First-principles data

Ca4Zn3In [I4/mmm], neutral Ca vacancy, 32-atom cell by DFT (r2SCAN) => average displacement of first-nearest-neighbor atoms away from the defect site -0.140 Å, largest host-atom relaxation distance 1.522 Å
WMoRh₂ [I4/mmm, no. 139], neutral rhodium-site vacancy (V_{Rh}), 32 atoms per supercell by DFT (r2SCAN) => average displacement of first-nearest-neighbor atoms away from the defect site -0.035 Å, largest host-atom relaxation distance 0.090 Å
HgGeTe [P3m1, no. 156], neutral germanium-site vacancy (V_{Ge}), 27 atoms per supercell by DFT (r2SCAN) => average displacement of first-nearest-neighbor atoms away from the defect site 0.058 Å, largest host-atom relaxation distance 0.271 Å
LiFeO₃ [P1, no. 1], neutral iron-site vacancy (V_{Fe}) (site 2 of 2), 30 atoms per supercell by DFT (r2SCAN) (remark: not the ground state) => average displacement of first-nearest-neighbor atoms away from the defect site 0.201 Å, largest host-atom relaxation distance 0.305 Å
FeIrGa [P6̄2m, no. 189], neutral iridium-on-gallium antisite (Ir_{Ga}), 27 atoms per supercell by DFT (r2SCAN) => average displacement of first-nearest-neighbor atoms away from the defect site -0.031 Å, largest host-atom relaxation distance 0.128 Å
TiIr₂In [P4/mmm, no. 123], neutral titanium-site vacancy (V_{Ti}), 32 atoms per supercell by DFT (r2SCAN) => average displacement of first-nearest-neighbor atoms away from the defect site -0.047 Å, largest host-atom relaxation distance 0.159 Å
CuI₃ [P1̄, no. 2], neutral iodine-site vacancy (V_{I}) (site 2 of 3), 32 atoms per supercell by DFT (r2SCAN) => average displacement of first-nearest-neighbor atoms away from the defect site 0.371 Å, largest host-atom relaxation distance 0.497 Å
Ti₂PBi [P6₃/mmc, no. 194], neutral bismuth-on-phosphorus antisite (Bi_{P}), 32 atoms per supercell by DFT (r2SCAN) => average displacement of first-nearest-neighbor atoms away from the defect site 0.259 Å, largest host-atom relaxation distance 0.260 Å
Zr₂SnPtSe₈ [P3m1, no. 156], neutral selenium-site vacancy (V_{Se}) (site 1 of 8), 36 atoms per supercell by r2SCAN+D3(BJ) => average displacement of first-nearest-neighbor atoms away from the defect site 0.316 Å, largest host-atom relaxation distance 0.344 Å
LaZn5Ga7 [C2], neutral La-on-Ga antisite (next to 7 Ga, 1 La and 6 Zn), 26-atom cell by DFT (r2SCAN) => average displacement of first-nearest-neighbor atoms away from the defect site 0.139 Å, largest host-atom relaxation distance 0.814 Å
In₄GaAs₅ [Cm, no. 8], neutral indium-on-arsenic antisite (In_{As}) (site 3 of 5), 30 atoms per supercell by DFT (r2SCAN) => average displacement of first-nearest-neighbor atoms away from the defect site 0.107 Å, largest host-atom relaxation distance 0.150 Å
V₂Pd₂C [R3̄m, no. 166], neutral palladium-site vacancy (v_{Pd}), 35 atoms per supercell by DFT (r2SCAN) => average displacement of first-nearest-neighbor atoms away from the defect site -0.009 Å, largest host-atom relaxation distance 0.049 Å